{"formula": "VP2O7", "sg": "P21", "xc": "G₀W₀@HSE06", "spin-conserving E_g^dir (G0W0/HSE06) [eV]": 3.73, "exchange splitting of the conduction band minimum from G0W0 on top of HSE06 [eV]": 0.61, "bandgap from single-shot GW on top of HSE06 [eV]": 3.73, "VBM spin splitting (G0W0, HSE06 starting point) [eV]": 1.19}
{"formula": "ordered Ta0.5Nb0.5O2(010) surface", "sg": "C2/m, No. 12", "xc": "r²SCAN", "E_surf [J/m^2]": 1.1}